Simulation summary

crystal & space group & method & formation energy per atom [eV/atom] \\
\hline
InGa2TeSe2 & Cm & r2SCAN+D3(BJ)-ATM & -0.56 \\
HgAsP & P3m1 & PBEsol & 0.09 \\